First-principles data

an O vacancy in amorphous In-Ga-Zn oxide (In:Ga:Zn = 5:1:3), 168-atom sample no. 2 / HSE06 hybrid DFT (remark: a learned potential made the glass; not checked against measurements; the RPA puts such levels lower in energy) / (+2/0) charge transition level below the conduction band minimum, between the most stable site of each charge state -0.45 eV